Simulation summary

## SiGe (P63/mmc)
PET-MAD-S 1.6 (machine-learned potential) results
ΔE relative to I-4m2: 53.56 meV per atom